Task: estimate the r2SCAN+rVV10 result for a (11-1) slab of monoclinic BiCd4NaAs4 (P2/m).
Answer: γ_surf 0.50 J m⁻²

Task: estimate the r2SCAN+U+rVV10 result for a (01-11) slab of rhombohedral MnCs4Cl6 (R-3c).
Answer: γ_surf 0.30 J m⁻²

Task: estimate the r2SCAN result for a (10-11) slab of hexagonal RuCo (P6_3/mmc).
Answer: γ_surf 2.51 J m⁻²

Task: estimate the r2SCAN+rVV10 result for a (010) slab of erbium cobaltite perovskite (treated as non-magnetic).
Answer: γ_surf 2.20 J m⁻²